Simulation summary

Task: estimate the DFT-PBEsol result for a thin film exposing the (110) face of Ti$_{3}$RhPt$_{2}$ (~8 Å slab cut parallel to {110} of the tetragonal parent structure, with Au occupying the outermost Pt sites).
Answer: mean nearest-neighbour (NN) spacing 2.669 Å, vertical height h between the lowest and highest atoms 6.302 Å and nearest-neighbour distance from a substitution site to the rest of the slab 2.728 Å